First-principles data

According to transition-state theory on ωB97M-V//r²SCAN+rVV10, the reaction [C4H12NSi]* + Mo(C6H6)2 → [C4H12NSi]Mo(C6H6)* + C6H6 at a full inhibitor layer of bis(dimethylamino)dimethylsilane (bound by SiMe2(NMe2)2 + H* → SiC4H12N* + C2H7N; 2.1 per nm²) on amorphous SiO2 with 4.1 OH per nm² (1.45 nm² cell, gas at 10 Pa) (remark: not checked against measurements; a structure isn't fully relaxed; from a constrained structure, not a true saddle; one patch of a glass that a learned potential made; the slab has a lower form; with estimated vibrations) has a log10 of the reaction probability per surface collision at 250 °C of -18.8.
At the transition-state theory with Eckart tunneling on ωB97M-V//ωB97X-D3(BJ) level, the gas-phase silylation TiF4 + Si2H6 → Ti(SiH3)F3 + SiH3F (remark: not checked against measurements) shows a high-pressure-limit log₁₀(reaction efficiency per collision) at 100 °C of -26.4, a high-pressure-limit log₁₀(reaction efficiency per collision) at 200 °C of -21.8, a high-pressure-limit log₁₀(reaction efficiency per collision) at 300 °C of -18.8 and a high-pressure-limit log₁₀(reaction efficiency per collision) at 400 °C of -16.6.
According to transition-state theory with Eckart tunneling on ωB97M-V//ωB97X-D3(BJ), the gas-phase ligand exchange SiCl4 + SiH3N(CH3)2 → SiCl3N(CH3)2 + SiH3Cl (remark: not checked against measurements; part of the path wasn't followed, so the barrier may be higher) has a high-pressure-limit log₁₀(reaction efficiency per collision) at 100 °C of -16.3, a high-pressure-limit log₁₀(reaction efficiency per collision) at 200 °C of -14.2, a high-pressure-limit log₁₀(reaction efficiency per collision) at 300 °C of -12.9 and a high-pressure-limit log₁₀(reaction efficiency per collision) at 400 °C of -11.9.
According to transition-state theory with Eckart tunneling on ωB97M-V//ωB97X-D3(BJ), MoO$_{2}$I$_{2}$ + HCl → MoO(OH)ClI$_{2}$ (addition, gas phase) (remark: not checked against measurements; part of the path wasn't followed, so the barrier may be higher; may be far slower at low pressure) has a high-pressure-limit log₁₀(reaction efficiency per collision) at 100 °C of -12.7, a high-pressure-limit log₁₀(reaction efficiency per collision) at 200 °C of -11.0, a high-pressure-limit log₁₀(reaction efficiency per collision) at 300 °C of -9.8 and a high-pressure-limit log₁₀(reaction efficiency per collision) at 400 °C of -9.0.
According to transition-state theory on optB88-vdW//r²SCAN+rVV10, the reaction Hf(NO3)4 → HfN4O12* (with its ring open) at a full inhibitor layer of bis(dimethylamino)dimethylsilane (bound by SiMe2(NMe2)2 → SiC6H17N2* + ½ H2; 1.9 per nm²), less one molecule per cell, on bare Ru(0001) (1.57 nm² cell, gas at 10 Pa) (remark: not checked against measurements; an upper limit; with estimated vibrations) has a log10 of the reaction probability per surface collision at 250 °C of 0.0.
At the transition-state theory on r²SCAN+rVV10 level, the reaction MoOCl4 → MoOCl3* + Cl* at a full inhibitor layer of bis(dimethylamino)dimethylsilane (bound by SiMe2(NMe2)2 → SiC6H17N2* + ½ H2; 2.0 per nm²) on bare Mo(110) (1.54 nm² cell, gas at 10 Pa) (remark: not checked against measurements; an upper limit; the inhibitors move aside, over an unknown barrier; with estimated vibrations) shows a log10 of the reaction probability per surface collision at 400 °C of 0.0.
At the transition-state theory on optB88-vdW//r²SCAN+rVV10 level, the reaction Mo(PhEt)2 → C16H19Mo* + H* (by C-H scission, on the surface's metal atoms; Mo(PhEt)2 = bis(ethylbenzene)molybdenum) at a full inhibitor layer of bis(dimethylamino)dimethylsilane (bound by SiMe2(NMe2)2 → SiC4H12N* + C2H6N*; 1.1 per nm²) on bare TiN(100) (1.78 nm² cell, gas at 10 Pa) (remark: not checked against measurements; a structure isn't fully relaxed; with estimated vibrations) shows a log10 of the reaction probability per surface collision at 250 °C of -14.2.
At the transition-state theory on optB88-vdW//r²SCAN+rVV10 level, the reaction [C4H9S]* + MoCl5 → Cl* + [C4H9S]MoCl4 at a full inhibitor layer of butanethiol (bound by BuSH + OH* → C4H9S* + H2O; 3.0 per nm²) on hydroxylated monoclinic ZrO2(-111), with 4.5 bridging OH per nm² (1.33 nm² cell, gas at 10 Pa) (remark: not checked against measurements; no saddle was found; the products lie above the transition state; with estimated vibrations) shows a log10 of the reaction probability per surface collision at 400 °C of 0.0.
At the transition-state theory with Eckart tunneling on ωB97M-V//ωB97X-D3(BJ) level, the gas-phase reaction HfCp2Cl2 + Si(OH)(CH3)(OSiH3)2 → Hf(OSi(CH3)(OSiH3)2)CpCl2 + CpH (second reactant: a molecular model of a silanol beside a methyl; surface modeled: a low-k organosilicate) (remark: not checked against measurements) shows a high-pressure-limit log₁₀(reaction efficiency per collision) at 100 °C of -14.0, a high-pressure-limit log₁₀(reaction efficiency per collision) at 200 °C of -12.8, a high-pressure-limit log₁₀(reaction efficiency per collision) at 300 °C of -12.0 and a high-pressure-limit log₁₀(reaction efficiency per collision) at 400 °C of -11.4.
At the transition-state theory with Eckart tunneling on ωB97M-V//ωB97X-D3(BJ) level, the gas-phase reaction Mo(CO)5 + SiF(OH)(OSiH3)2 → MoH(OSiF(OSiH3)2)(CO)5 (second reactant: a molecular model of a silanol beside a fluoride; surface modeled: silica) (remark: not checked against measurements) shows a high-pressure-limit log₁₀(reaction efficiency per collision) at 100 °C of -15.7, a high-pressure-limit log₁₀(reaction efficiency per collision) at 200 °C of -14.0, a high-pressure-limit log₁₀(reaction efficiency per collision) at 300 °C of -12.8 and a high-pressure-limit log₁₀(reaction efficiency per collision) at 400 °C of -11.9.
At the transition-state theory with Eckart tunneling on ωB97M-V//ωB97X-D3(BJ) level, the gas-phase protolysis CoCp2 + HI → CoCpI + CpH (remark: this method missed its lab check on rates; needs a change of spin, so may be far slower) shows a log10 of the reaction probability per collision (100 °C, quartet path, high-pressure limit) of -11.8, a log10 of the reaction probability per collision (200 °C, quartet path, high-pressure limit) of -9.9, a log10 of the reaction probability per collision (300 °C, quartet path, high-pressure limit) of -8.7 and a log10 of the reaction probability per collision (400 °C, quartet path, high-pressure limit) of -7.8.
At the transition-state theory with Eckart tunneling on ωB97M-V//ωB97X-D3(BJ) level, the gas-phase ligand-exchange reaction WO2Cl2 + Si2H6 → WH(O)2Cl + SiH3SiH2Cl (remark: not checked against measurements) shows a high-pressure-limit log₁₀(reaction efficiency per collision) at 100 °C of -19.5, a high-pressure-limit log₁₀(reaction efficiency per collision) at 200 °C of -16.5, a high-pressure-limit log₁₀(reaction efficiency per collision) at 300 °C of -14.5 and a high-pressure-limit log₁₀(reaction efficiency per collision) at 400 °C of -13.1.
According to transition-state theory with Eckart tunneling on ωB97M-V//ωB97X-D3(BJ), the gas-phase ligand-exchange reaction Ni(CH2CHCH2)2 + AlCl3 → Ni(CH2CHCH2)Cl + Al(CH2CHCH2)Cl2 (remark: not checked against measurements; in ωB97M-V at 300 °C it's limited by the products' separation, so only an upper bound; a lower saddle may exist; overstated, as the saddle lies below the reactants) has a high-pressure-limit log₁₀(reaction efficiency per collision) at 100 °C of -12.8, a high-pressure-limit log₁₀(reaction efficiency per collision) at 200 °C of -9.6, a high-pressure-limit log₁₀(reaction efficiency per collision) at 300 °C of -7.6 and a high-pressure-limit log₁₀(reaction efficiency per collision) at 400 °C of -6.1.
At the transition-state theory with Eckart tunneling on ωB97M-V//ωB97X-D3(BJ) level, the gas-phase oxidative addition of N2H4 to RhCl(PF3)2 to form Rh(NH2)2Cl(PF3)2 (remark: this method missed its lab check on rates; spin-contaminated; needs a change of spin, so may be far slower; may be far slower at low pressure; the pair may be trapped as a complex) shows a high-pressure-limit log₁₀(reaction efficiency per collision) on the singlet PES at 100 °C of -14.7, a high-pressure-limit log₁₀(reaction efficiency per collision) on the singlet PES at 200 °C of -12.8, a high-pressure-limit log₁₀(reaction efficiency per collision) on the singlet PES at 300 °C of -11.5 and a high-pressure-limit log₁₀(reaction efficiency per collision) on the singlet PES at 400 °C of -10.5.
At the transition-state theory with Eckart tunneling on ωB97M-V//ωB97X-D3(BJ) level, the gas-phase abstraction Ni(dmap)2 + OH → Ni(CH3N(CH3)CH2CH(CH2)O)(dmap) + H2O (dmap: 1-dimethylamino-2-propoxide) (remark: not checked against measurements; overstated, as the saddle lies below the reactants) shows a high-pressure-limit log₁₀(reaction efficiency per collision) at 100 °C of -2.0, a high-pressure-limit log₁₀(reaction efficiency per collision) at 200 °C of -2.5, a high-pressure-limit log₁₀(reaction efficiency per collision) at 300 °C of -2.8 and a high-pressure-limit log₁₀(reaction efficiency per collision) at 400 °C of -3.0.
According to transition-state theory on rev-vdW-DF2//r²SCAN+rVV10, the reaction O-H* + MoCl5 → O-MoCl4* + HCl at a full inhibitor layer of (dimethylamino)trimethylsilane (bound by SiMe3(NMe2) + H* → SiC3H9* + C2H7N; 2.8 per nm²) on Cu$_{2}$O(100) with 5.6 bridging OH per 100 Å² (model for the native oxide on copper) (1.43 nm² cell, gas at 10 Pa) (remark: not checked against measurements; an unconfirmed saddle; with estimated vibrations) has a log10 of the reaction probability per surface collision at 400 °C of -15.9.
According to transition-state theory with Eckart tunneling on ωB97M-V//ωB97X-D3(BJ), the gas-phase oxygen transfer MoOCl3 + CO → MoCl3 + CO2 (remark: this method missed its lab check on rates; needs a change of spin, so may be far slower) has a log10 of the reaction probability per collision (100 °C, doublet path, high-pressure limit) of -26.0, a log10 of the reaction probability per collision (200 °C, doublet path, high-pressure limit) of -21.6, a log10 of the reaction probability per collision (300 °C, doublet path, high-pressure limit) of -18.7 and a log10 of the reaction probability per collision (400 °C, doublet path, high-pressure limit) of -16.7.
According to transition-state theory with Eckart tunneling on ωB97M-V//ωB97X-D3(BJ), the gas-phase protolysis Ru(EtCp)2 + HCl → Ru(EtCp)Cl + EtCpH (EtCpH: 1-ethylcyclopentadiene) (remark: this method missed its lab check on rates) has a high-pressure-limit log₁₀(reaction efficiency per collision) at 100 °C of -23.6, a high-pressure-limit log₁₀(reaction efficiency per collision) at 200 °C of -19.2, a high-pressure-limit log₁₀(reaction efficiency per collision) at 300 °C of -16.5 and a high-pressure-limit log₁₀(reaction efficiency per collision) at 400 °C of -14.7.
At the transition-state theory with Eckart tunneling on ωB97M-V//ωB97X-D3(BJ) level, the gas-phase oxidative addition Ru(C2H5)Cp(CO) + CH3CH2I → Ru(C2H5)2CpI(CO) (remark: this method missed its lab check on rates; may be far slower at low pressure; backside and radical paths weren't searched) shows a high-pressure-limit log₁₀(reaction efficiency per collision) at 100 °C of -21.3, a high-pressure-limit log₁₀(reaction efficiency per collision) at 200 °C of -18.1, a high-pressure-limit log₁₀(reaction efficiency per collision) at 300 °C of -16.0 and a high-pressure-limit log₁₀(reaction efficiency per collision) at 400 °C of -14.5.
At the transition-state theory on optB88-vdW//r²SCAN+rVV10 level, the reaction [C4H10O3Si]H* + MoCl5 → [C4H10O3Si]MoCl4* + HCl at a full inhibitor layer of butyltrihydroxysilane (bound by Si(nBu)(OH)3 → SiC4H11O3* + ½ H2; 5.4 per nm²), less one molecule per cell, on bare W(110) (1.48 nm² cell, gas at 10 Pa) (remark: not checked against measurements; an unconfirmed saddle; each molecule is taken to wait as the bound ion; the reference layer relaxed to a lower form; with estimated vibrations) shows a log10 of the reaction probability per surface collision at 400 °C of 0.0.
According to transition-state theory with Eckart tunneling on ωB97M-V//ωB97X-D3(BJ) (ωB97X-V for some structures), the homogeneous gas reaction in which W(CO)$_{5}$ oxidatively adds SiH$_{2}$Cl$_{2}$ to afford W(SiH$_{2}$Cl)Cl(CO)$_{5}$ (remark: this method missed its lab check on rates; overstated, as the saddle lies below the reactants; may be far slower at low pressure) has a high-pressure-limit log₁₀(reaction efficiency per collision) at 100 °C of -4.9, a high-pressure-limit log₁₀(reaction efficiency per collision) at 200 °C of -5.1, a high-pressure-limit log₁₀(reaction efficiency per collision) at 300 °C of -5.1 and a high-pressure-limit log₁₀(reaction efficiency per collision) at 400 °C of -5.2.
At the transition-state theory on optB88-vdW//r²SCAN+rVV10 level, the reaction [C6H6N]* + MoCl5 → Cl* + [C6H6N]MoCl4 at a full inhibitor layer of aniline (bound by aniline + OH* → C6H6N* + H2O; 3.9 per nm²), less one molecule per cell, on amorphous Ta2O5 with 4.7 OH per nm² (1.27 nm² cell, gas at 10 Pa) (remark: not checked against measurements; an unconfirmed saddle; one patch of a glass that a learned potential made; the slab has a lower form; with estimated vibrations) shows a log10 of the reaction probability per surface collision at 400 °C of -1.8.
According to transition-state theory on rev-vdW-DF2//r²SCAN+rVV10, the reaction [C4H9O3P]H* + Hf(OtBu)4 → [C4H9O3P]Hf(OtBu)3* + tBuOH (Hf(OtBu)4 = tetrakis(tert-butoxo)hafnium) at a full inhibitor layer of butylphosphonic acid (bound by BuPO3H2 + OH* → PC4H10O3* + H2O; 3.3 per nm²), less one molecule per cell, on a-HfO$_{2}$ with an OH site density of 6.7 sites/nm² (1.19 nm² cell, gas at 10 Pa) (remark: not checked against measurements; one patch of a glass that a learned potential made; with estimated vibrations) has a log10 of the reaction probability per surface collision at 250 °C of -9.2.
According to transition-state theory with Eckart tunneling on ωB97M-V//ωB97X-D3(BJ), the gas-phase protolysis Si(CH3)4 + HCOOH → Si(CH3)3(OCHO) + CH4 (remark: this method missed its lab check on rates) has a high-pressure-limit log₁₀(reaction efficiency per collision) at 100 °C of -28.4, a high-pressure-limit log₁₀(reaction efficiency per collision) at 200 °C of -23.5, a high-pressure-limit log₁₀(reaction efficiency per collision) at 300 °C of -20.3 and a high-pressure-limit log₁₀(reaction efficiency per collision) at 400 °C of -18.0.
At the transition-state theory on r²SCAN+rVV10 level, the reaction N-H* + BCl3 → N-BCl2* + HCl on amorphous Si$_{2}$N$_{2}$O substrate exposing 1.7 NH$_{2}$, 3.4 OH and 3.4 NH sites per square nanometer (1.18 nm² cell, gas at 10 Pa) (remark: this method missed its lab check on sticking probabilities; its edge-sharing tetrahedra may be unusually reactive; one patch of a glass that a learned potential made; the slab has a lower form; with estimated vibrations) shows a log10 of the reaction probability per surface collision at 250 °C of 0.0.
At the transition-state theory with Eckart tunneling on ωB97M-V//ωB97X-D3(BJ) level, the gas-phase silylation reaction SiH(CH$_{3}$)$_{3}$ + SiH$_{4}$ → CH$_{3}$Si(CH$_{3}$)$_{2}$SiH$_{3}$ + H$_{2}$ (remark: not checked against measurements) shows a high-pressure-limit log₁₀(reaction efficiency per collision) at 100 °C of -46.3, a high-pressure-limit log₁₀(reaction efficiency per collision) at 200 °C of -37.3, a high-pressure-limit log₁₀(reaction efficiency per collision) at 300 °C of -31.3 and a high-pressure-limit log₁₀(reaction efficiency per collision) at 400 °C of -27.1.
At the transition-state theory with Eckart tunneling on ωB97M-V//ωB97X-D3(BJ) level, the gas-phase ligand exchange WH2Cp2 + Al(CH3)3 → WH(CH3)Cp2 + AlH(CH3)2 (remark: not checked against measurements) shows a high-pressure-limit log₁₀(reaction efficiency per collision) at 100 °C of -27.9, a high-pressure-limit log₁₀(reaction efficiency per collision) at 200 °C of -23.3, a high-pressure-limit log₁₀(reaction efficiency per collision) at 300 °C of -20.3 and a high-pressure-limit log₁₀(reaction efficiency per collision) at 400 °C of -18.2.
At the transition-state theory with Eckart tunneling on ωB97M-V//ωB97X-D3(BJ) level, the gas-phase abstraction Ni(acac)2 + H → Ni(CH3C(O)CHC(CH2)O)(acac) + H2 (acac: acetylacetonate) (remark: not checked against measurements; a ground state's spin is unsure) shows a high-pressure-limit log₁₀(reaction efficiency per collision) at 100 °C of -6.3, a high-pressure-limit log₁₀(reaction efficiency per collision) at 200 °C of -5.5, a high-pressure-limit log₁₀(reaction efficiency per collision) at 300 °C of -5.0 and a high-pressure-limit log₁₀(reaction efficiency per collision) at 400 °C of -4.6.
According to transition-state theory on ωB97M-V//r²SCAN+rVV10, the reaction O-H* + HfCp(OMe)3 → O-Hf(C5H5)(OMe)2* + MeOH (HfCp(OMe)3 = (cyclopentadienyl)trimethoxohafnium) on amorphous WO$_{3}$ with 4.1 OH/nm² (model of the native oxide on W) (1.46 nm² cell, gas at 10 Pa) (remark: r2SCAN+rVV10 missed its lab check on sticking probabilities; an upper limit; no saddle was found; one patch of a glass that a learned potential made) has a log10 of the reaction probability per surface collision at 250 °C of 0.0.
According to transition-state theory with Eckart tunneling on ωB97M-V//ωB97X-D3(BJ), the gas-phase reaction HfCl4 + cyclo[OSiH2OSiH2OSiH2] → Hf(OSiH2OSiH2OSiH2Cl)Cl3 (second reactant: a molecular model of a siloxane ring of three Si; surface modeled: silica) (remark: not checked against measurements) has a high-pressure-limit log₁₀(reaction efficiency per collision) at 100 °C of -10.8, a high-pressure-limit log₁₀(reaction efficiency per collision) at 200 °C of -9.6, a high-pressure-limit log₁₀(reaction efficiency per collision) at 300 °C of -8.7 and a high-pressure-limit log₁₀(reaction efficiency per collision) at 400 °C of -8.1.
At the transition-state theory with Eckart tunneling on ωB97M-V//ωB97X-D3(BJ) level, the gas-phase reaction SiCl3(CH2CH2CH3) + Si(OH)(OSiH3)3 → Si(OSiH3)3(OSiCl2(CH2CH2CH3)) + HCl (second reactant: a molecular model of a lone silanol; surface modeled: silica) (remark: not checked against measurements; part of the path wasn't followed, so the barrier may be higher) shows a high-pressure-limit log₁₀(reaction efficiency per collision) at 100 °C of -15.7, a high-pressure-limit log₁₀(reaction efficiency per collision) at 200 °C of -14.2, a high-pressure-limit log₁₀(reaction efficiency per collision) at 300 °C of -13.2 and a high-pressure-limit log₁₀(reaction efficiency per collision) at 400 °C of -12.4.
According to transition-state theory with Eckart tunneling on ωB97M-V//ωB97X-D3(BJ), gas-phase protolytic ligand exchange between TaF$_{5}$ and CH$_{3}$CH(CH$_{3}$)OH forming Ta(CH$_{3}$CH(CH$_{3}$)O)F$_{4}$ and HF (remark: this method missed its lab check on rates; overstated, as the saddle lies below the reactants) has a high-pressure-limit log₁₀(reaction efficiency per collision) at 100 °C of -3.4, a high-pressure-limit log₁₀(reaction efficiency per collision) at 200 °C of -4.0, a high-pressure-limit log₁₀(reaction efficiency per collision) at 300 °C of -4.3 and a high-pressure-limit log₁₀(reaction efficiency per collision) at 400 °C of -4.5.